DFT results

We ran DFT-r2SCAN on cleavage along the (0001) plane of hexagonal titanium diboride in P6/mmm, #191 (AlB2-type) (remark: this method missed its lab check; r2SCAN probably overstates the clean faces' magnetism; leaves out plastic flow and lattice trapping) and found that its mode I Griffith fracture toughness is 2.10 MPa m^0.5. We ran DFT-r2SCAN on cleavage along the (101) plane of orthorhombic titanium monosilicide in Pnma, #62 (FeB-type structure, cell edges b < c < a) (remark: this method missed its lab check; r2SCAN probably overstates the clean faces' magnetism; leaves out plastic flow and lattice trapping) and found that its minimum Griffith mode-I fracture toughness over crack-front directions is 1.09 MPa m^0.5 and its mode I critical stress intensity factor from the Griffith criterion, maximized over crack-front directions is 1.12 MPa m^0.5.